First-principles data

Calculations on a substitutional chlorine impurity (Cl_O) in an amorphous oxide of In and Zn in the atomic ratio 5:1 (at an O site originally bonded to In at 2.04 Å, In at 2.07 Å, In at 2.11 Å) with HISS (remark: a learned potential made the glass; not checked against measurements; one site in one model; it settled at another place or with other bonds) yield a Fermi level, counted upwards from the conduction band minimum, at which the ion takes two electrons and parts into a neutral O vacancy and a distant ion (charge +1) of 0.63 eV. With HISS, we obtain for F on O's site in amorphous InGaZnO4 of low density (5.53 g/cm³) (at an O site originally bonded to Ga at 1.91 Å, Zn at 2.01 Å, Zn at 2.03 Å, Zn at 2.19 Å) (remark: a learned potential made the glass; not checked against measurements; one site in one model) a Fermi level, counted upwards from the conduction band minimum, at which the ion takes two electrons and parts into a neutral O vacancy and a distant ion (charge +1) of 0.21 eV.